Cs2FI [P4/mbm] by r²SCAN → hole effective mass m_h* harmonically averaged over directions 0.783 mₑ
SrAlGeH [P3m1], (11-20)-oriented surface, 4.2 Å film by PET-OMAD-S (machine-learned potential) → surface energy per unit area 1.0 J/m²
hexagonal close-packed Al by r²SCAN → lattice parameter a 2.813 Å, unit-cell edge length c 4.654 Å
In3PAs2 [C2] by SevenNet-l3i5+D3(BJ) (machine-learned potential) → ΔE_f -0.2 eV per atom
SiGe [Imm2], neutral Si vacancy (site 4 of 5), 30-atom cell, Ge-rich by PBE (remark: doubtful: it includes the strain energy of another functional's geometry) → formation energy 2.8 eV
β-Ga2O3 [C2/m], (100) surface, 11.9 Å film by GLLB-SC → computed direct gap E_g,dir 4.604 eV; vs experiment: bulk Ga2O3 (β, C2/m): smallest direct gap 4.9 eV (ARPES)
WMoS3Te [Pm] by rev-vdW-DF2 → computed band gap E_g 0.9 eV
Tl2Ti2AsPSe10 [Cm] by r²SCAN (remark: doubtful: it includes the strain energy of another functional's geometry) → ΔE_f -0.6 eV per atom
intermetallic TiIr2Al [P4/mmm], neutral O interstitial, 32-atom cell by PBE → D(E) averaged from about 0.4 eV below to about 0.4 eV above E_F 0.389 states/eV per atom
θ-Al2Cu, (100)-oriented surface, 12.1 Å film by PBE → vacuum work function 4.4 eV
MoSeTe [P-3m1], sheet, 2 layers by LDA → VBM depth below vacuum 4.5 eV
Mg2ZnSi3N6 [Cm], (010) surface, 13.8 Å film by MACE-MPA-0 (machine-learned potential) → surface energy per unit area 1.0 J/m²